Calculated properties

Na3PtSb2 (No. 71) by r2SCAN+rVV10 => mean Na Bader volume 10.3 Å3, mean Pt Bader volume 30.1 Å3, mean Sb Bader volume 43.8 Å3
C10H10Cl4CuN2S (P-1) by r2SCAN+rVV10 => mean N Bader volume 13.2 Å3, mean H Bader volume 5.0 Å3, mean Cu Bader volume 12.9 Å3, mean C Bader volume 10.2 Å3, mean S Bader volume 25.0 Å3, mean Cl Bader volume 31.2 Å3
Gd3Ag3GeSi2 (No. 189) by r²SCAN => mean Gd Bader volume 18.0 Å3, mean Ag Bader volume 21.0 Å3, mean Ge Bader volume 21.9 Å3, mean Si Bader volume 23.7 Å3
TiCr2Co9 (R3m) by r²SCAN => mean Ti Bader volume 8.8 Å3, mean Cr Bader volume 9.9 Å3, mean Co Bader volume 11.7 Å3
Ba2CaPt2 (No. 71) by r²SCAN => mean Ba Bader volume 30.6 Å3, mean Ca Bader volume 17.5 Å3, mean Pt Bader volume 38.1 Å3
CsMn2GeI8 (C2/m) by r2SCAN+U+rVV10 => mean Cs Bader volume 41.5 Å3, mean Mn Bader volume 16.5 Å3, mean Ge Bader volume 17.3 Å3, mean I Bader volume 48.3 Å3
Eu5Cd2Sb5F (Cmcm) by r2SCAN+rVV10 => mean Eu Bader volume 21.4 Å3, mean Cd Bader volume 23.4 Å3, mean Sb Bader volume 39.4 Å3, mean F Bader volume 14.8 Å3
NaAlOS (No. 26) by r²SCAN => mean Na Bader volume 9.5 Å3, mean Al Bader volume 4.2 Å3, mean O Bader volume 19.4 Å3, mean S Bader volume 37.5 Å3